Computed values

Task: estimate the r²SCAN result for an O atom (bonded to 1 In and 3 Zn; 3.85 Å from the defect) at an O vacancy holding one H (charge -1; as H on metal; the missing O was bonded to 3 In and 1 Ga; nearest metals Ga at 1.5 Å, Zn at 1.9 Å, Ga at 2.2 Å, Zn at 3.2 Å and Ga at 3.3 Å) in amorphous-phase InGaZnO$_4$ (remark: such values missed their lab check; a learned potential made the glass; metals trap two of the electrons, and in HSE06 such forms are almost never as stable as charge +1).
Answer: quadrupole coupling C_Q of ¹⁷O 1.39 MHz and field-gradient asymmetry η 0.65

Task: estimate the r2SCAN with semicore states result for an O atom (bonded to 4 In at 2.15 to 2.32 Å) in amorphous-phase In$_2$O$_3$ (defect-free, melt-quenched sample 1) (remark: such values missed their lab check; a learned potential made the glass; the sign means little, as η is near 1).
Answer: quadrupole coupling C_Q of ¹⁷O -1.34 MHz

Q: What does HSE06 on r2SCAN geometries give for an O atom (bonded to 2 Ga and 1 Zn; 1.94 Å from the defect) at interstitial H (charge -1; as a hydroxyl; nearest metals Zn at 2.4 Å, Ga at 2.6 Å, Ga at 2.7 Å, Zn at 3.0 Å and Ga at 3.0 Å) in non-crystalline In–Ga–Zn oxide with [In]:[Ga]:[Zn] = 1:1:2 (remark: such values missed their lab check; a learned potential made the glass; metals trap two of the electrons, and in HSE06 such forms are almost never as stable as charge +1)?
A: The quadrupole coupling C_Q of ¹⁷O is -3.76 MHz.

Task: estimate the r2SCAN with semicore states result for an O atom (bonded to 1 In, 1 Ga and 1 Zn at 1.94 to 2.10 Å) in non-crystalline In–Ga–Zn oxide with [In]:[Ga]:[Zn] = 2:1:1 (defect-free, melt-quenched sample 1) (remark: such values missed their lab check; a learned potential made the glass).
Answer: quadrupole coupling C_Q of ¹⁷O -2.41 MHz

Q: What does LAK on r2SCAN geometries give for an O atom (bonded to 1 In and 3 Zn; 3.89 Å from the defect) at interstitial H (charge +1; as a hydroxyl; nearest metals Zn at 2.5 Å, In at 2.6 Å, Ga at 2.7 Å, In at 2.8 Å and Zn at 2.9 Å) in amorphous In-Ga-Zn oxide (In:Ga:Zn = 1:1:4) (remark: such values missed their lab check; a learned potential made the glass)?
A: The quadrupole coupling C_Q of ¹⁷O is -1.27 MHz.

Q: What does r²SCAN give for an O atom (bonded to 4 Zn at 1.93 to 2.04 Å) in In-Zn-O in the amorphous phase (In:Zn at. ratio 1:5) (defect-free, melt-quenched sample 1) (remark: such values missed their lab check; a learned potential made the glass)?
A: The quadrupole coupling C_Q of ¹⁷O is 3.01 MHz and the field-gradient asymmetry η is 0.46.

Task: estimate the HSE06 on r2SCAN geometries result for an O atom (bonded to 2 In, 1 Ga and 1 Zn; 2.58 Å from the defect) at an O vacancy holding two H (charge 0; as two H on metals; the missing O was bonded to 1 In, 1 Ga and 2 Zn; nearest metals Zn at 2.0 Å, Zn at 2.0 Å, Ga at 2.5 Å, In at 2.8 Å and Zn at 3.1 Å) in non-crystalline In–Ga–Zn oxide with [In]:[Ga]:[Zn] = 2:1:2 (remark: such values missed their lab check; a learned potential made the glass; includes a lasting rearrangement of the glass).
Answer: quadrupole coupling C_Q of ¹⁷O 2.84 MHz

Q: What does r2SCAN with semicore states give for an O atom (bonded to 2 In and 1 Ga at 1.85 to 2.21 Å) in In-Ga-O in the amorphous phase (In:Ga at. ratio 3:1) (defect-free, melt-quenched sample 1) (remark: such values missed their lab check; a learned potential made the glass)?
A: The quadrupole coupling C_Q of ¹⁷O is 4.38 MHz.

Q: What does r²SCAN give for an O atom (bonded to 1 In and 2 Ga; 3.54 Å from the defect) at interstitial H (charge +1; as a hydroxyl; nearest metals Ga at 2.5 Å, Ga at 2.5 Å, Ga at 2.7 Å, Ga at 2.7 Å and Ga at 2.8 Å) in non-crystalline In–Ga–Zn oxide with [In]:[Ga]:[Zn] = 1:4:1 (remark: such values missed their lab check; a learned potential made the glass)?
A: The quadrupole coupling C_Q of ¹⁷O is 5.57 MHz and the field-gradient asymmetry η is 0.47.

Q: What does r²SCAN give for an O atom (bonded to 4 In; 3.84 Å from the defect) at interstitial H (charge +1; as a hydroxyl; nearest metals Zn at 2.3 Å, In at 2.6 Å, Ga at 2.7 Å, In at 2.7 Å and In at 2.9 Å) in non-crystalline In–Ga–Zn oxide with [In]:[Ga]:[Zn] = 4:1:1 (remark: such values missed their lab check; a learned potential made the glass; includes a lasting rearrangement of the glass)?
A: The quadrupole coupling C_Q of ¹⁷O is -1.18 MHz and the field-gradient asymmetry η is 0.45.

Q: What does HSE06 on r2SCAN geometries give for an O atom (bonded to 3 Ga; 2.93 Å from the defect) at an O vacancy (charge +2; the missing O was bonded to 1 In and 2 Ga; nearest metals Ga at 2.3 Å, Ga at 2.3 Å, Ga at 2.6 Å, Ga at 2.8 Å and In at 3.1 Å) in In-Ga-O in the amorphous phase (In:Ga at. ratio 1:1) (remark: such values missed their lab check; a learned potential made the glass)?
A: The quadrupole coupling C_Q of ¹⁷O is 6.76 MHz.

Q: What does LAK on r2SCAN geometries give for an O atom (bonded to 2 In and 2 Zn; 2.91 Å from the defect) at an O vacancy (charge 0; the missing O was bonded to 1 In, 1 Ga and 1 Zn; nearest metals Ga at 1.6 Å, Zn at 1.7 Å, In at 2.3 Å, In at 3.0 Å and Zn at 3.1 Å) in non-crystalline In–Ga–Zn oxide with [In]:[Ga]:[Zn] = 4:2:3 (remark: such values missed their lab check; a learned potential made the glass)?
A: The quadrupole coupling C_Q of ¹⁷O is 2.92 MHz.